Computed values

When Hf₂MoTe₂ (space group I4/mmm, #139) is calculated with r2SCAN+rVV10, the calculated VBM–CBM gap is 0.0 eV.

We ran GW (G0W0 from r2SCAN) on Al₂BeN₄Si (space group I4̄, #82) and found that its calculated VBM–CBM gap is 5.5 eV.

We ran HSE on Ba₂GeP₄ (space group I4̄2d, #122) and found that its calculated VBM–CBM gap is 1.4 eV.

When Sc₄SiTe₃ (space group P2/c, #13) is calculated with r²SCAN, the calculated VBM–CBM gap is 0.0 eV.